Computed values

rev-vdW-DF2 run on monoclinic W2Nb2S5Se3 [Pm], point defect Sb_Se (site 1 of 3), sublattice concentration 1/6 (remark: doubtful: it includes the strain energy of another functional's geometry) finished: substitution energy = 1.96 eV